Computed values

crystal	case	theory	remark	C 1s binding energy (referenced to the vacuum level of the adsorbate-free surface, calibrated to one measured line) [eV]
a-SiO2 (4.1 OH/nm²)	C atom (in a molecule with no bond to the surface; bonded to 3 H and N; one of 4 alike) of intact adsorbed Zr(NEtMe)4, adsorbate coverage of 0.69 per nm²	PBEsol ΔSCF on r²SCAN+rVV10 geometries	its lab check passed, but had no case like this; one small patch, and a learned potential made the glass; the surface is metastable, as it has a lower form; at best metastable, as a reacted form is lower	290.97